Simulation summary

crystal  symmetry  system  method  remark  result
zircon-type HfSiO4  -  complex of a N atom occupying an O lattice site and Si on the Hf site (N_O–Si_Hf), charge -2, spin 1/2, about C1 symmetry, nucleus: Si with 1 N at 1.68 Å and 2 O at 1.77 to 1.79 Å, part of the defect and with the most spin  HSE06  -  site spin magnetisation (Voronoi-cell integration) 0.622 electrons; PAW-sphere s spin population of the atom 0.221 electrons; PAW-sphere p spin population of the atom 0.174 electrons; d contribution to the site's PAW-sphere spin magnetisation 0.004 electrons
single yttrium atom on the (111) face of platinum  -  -  transition-state theory on RPBE with r2SCAN+rVV10's prefactor  the same calculation in r2SCAN+rVV10 missed its lab check on barriers  Γ_hop per path in the easiest direction at 25 °C 1e+10 s⁻¹; Γ_hop per path in the easiest direction at 100 °C 2.9e+10 s⁻¹; Γ_hop per path in the easiest direction at 250 °C 9.8e+10 s⁻¹
amorphous In-Ga-Zn oxide (In:Ga:Zn = 3:1:2)  -  interstitial H (charge 0; as H on metal; nearest metals Zn at 1.7 Å, Zn at 1.8 Å, Zn at 3.0 Å, In at 3.6 Å and In at 3.7 Å)  HSE06  not checked against measurements; a learned potential made the glass; the structure isn't a minimum in HSE06  formation energy of this charge state above the mean of its two neighbours, positive if never stable, hydride only at -1 2.63 eV
Si(111) with a full monolayer of OH groups in on-top sites  -  band of the torsion of OH bonded to Si (mixed with the motion of the slab's own bonds; 5 modes per cell) at the reacting site before the step O-H* + HfCl4 → O-HfCl3* + HCl, 1.2 nm² cell  PBEsol  an idealized termination; less sure, as it couples to atoms that were held  intensity-weighted average harmonic wavenumber 315 cm-1
a-InGaZnO4 model prepared by cooling at 3 K/ps  -  O atom (neighbours Ga at 1.79 Å (which has 3 O), In at 2.08 Å (5 O), In at 2.13 Å (6 O); 3.31 Å from the defect) at an O vacancy holding one H (charge 0; as H on metal; the missing O was bonded to 1 In, 1 Ga and 2 Zn; nearest metals Ga at 2.0 Å, In at 2.1 Å, Zn at 2.1 Å, Ga at 2.9 Å and Zn at 3.3 Å)  LAK on r2SCAN geometries  not checked against measurements; a learned potential made the glass; this form is never the stable one in HSE06  ¹⁷O a_iso -33.5 MHz; smallest-magnitude ¹⁷O A-tensor principal component -23.2 MHz; principal ¹⁷O hyperfine coupling constant of intermediate magnitude -23.6 MHz; ¹⁷O HFC tensor principal value of greatest magnitude -53.8 MHz
monoclinic ZrO2  No. 14  complex of a Ti atom occupying a Zr lattice site and an O interstitial (Ti_Zr–O_i), in its lowest form at each charge  HSE06  the supercell may bias an open shell's anisotropy; not checked against measurements  thermodynamic transition level ε(+1/0) relative to the valence band maximum at a hydrostatic volumetric strain of -1.5% 1.296 eV; thermodynamic transition level ε(+1/0) relative to the valence band maximum at a hydrostatic volumetric strain of +1.5% 1.306 eV; CTL (+1/0) referenced to the valence band edge, -2% in-plane biaxial strain on (001) 1.256 eV; CTL (+1/0) referenced to the valence band edge, +2% in-plane biaxial strain on (001) 1.319 eV; (+1/0) charge transition level above the VBM at -1% strain under uniaxial stress along [100] 1.319 eV; (+1/0) charge transition level above the VBM at +1% strain under uniaxial stress along [100] 1.270 eV
4H-SiC(0001)–H (one H per topmost Si) after I substitution at 3.1 sites per nm²  -  reaction H(surface) + HI(g) → I(surface) + H2(g), 0.98 nm² cell  rev-vdW-DF2//r2SCAN+rVV10  r2SCAN+rVV10 missed its lab check on metals; on the hexagonally stacked one of this polytype's two terraces  average reaction energy from zero to this coverage -0.82 eV; average reaction energy from 1.0 per nm² to this coverage -0.83 eV
Bi ad-cluster of 4 atoms on a freestanding MoS2 sheet one layer thick, lacking one in 16 of its top S atoms  -  lowest form found, unreacted with the surface  HSE06+D3(BJ)//r2SCAN+rVV10  the same calculation in r2SCAN+rVV10 missed its lab check; each separated part has a vacancy of its own  energy gain per atom on clustering of isolated adatoms (positive if clustering is favourable) -0.99 eV; energy to split into supported clusters of 2 and 2 atoms 0.74 eV
cubic Y2O3  No. 206  complex of a Ge atom occupying an Y lattice site and a Si atom occupying an Y lattice site (Ge_Y–Si_Y), charge 0, C1 symmetry, local vibrational mode: the 4th highest of 4, mainly a stretch of O-Si  r²SCAN  its lab check passed, but had no case like this  harmonic vibrational frequency 738 cm-1; harmonic vibrational frequency with silicon-30 substituted for the defect's silicon-28 atom 733 cm-1; ω_harm (¹⁶O→¹⁸O, one O at 1.69 Å from defect Si) 717 cm-1
amorphous indium gallium oxide with an atomic In:Ga ratio of 2:1  -  In atom (bonded to 6 O; 4.00 Å from the defect) at interstitial H (charge +1; as a hydroxyl; nearest metals In at 2.6 Å, In at 2.6 Å, In at 2.8 Å, Ga at 2.8 Å and Ga at 3.0 Å)  LAK on r2SCAN geometries  such values missed their lab check, which had only other elements; a learned potential made the glass  ¹¹⁵In quadrupole coupling C_Q (eQV_zz/h) 155 MHz
first-order saddle point along the gas-phase oxidative-addition pathway from RuCl4 + H2O to RuH(OH)Cl4  -  triplet path  ωB97X-D3(BJ)  spin-contaminated  breaking oxygen–hydrogen bond distance 2.00 Å; order of the breaking oxygen-hydrogen bond from Mayer analysis 0.00; d(Ru–O) of the forming bond 2.07 Å; Mayer bond order between the bond-forming Ru and O atoms 0.73; d(Ru–H) of the forming bond 1.55 Å; Mayer bond order between the bond-forming Ru and H atoms 0.83
(0001) face of alpha-phase Al2O3, hydroxylated to 5.1 terminally bound and 5.1 bridge-bonded OH per nm²  -  C atom (in C6H8N, which has no bond to the surface; bonded to 2 C and N) of reacted aniline (turned into C6H8N (with H from the slab, with no bond to the surface)), coverage 0.73 per nm²  PBEsol ΔSCF on r2SCAN+rVV10 geometries  not checked against measurements; other products may be lower  C 1s binding energy shift vs. C bound to N and 2 C in gaseous aniline 0.82 eV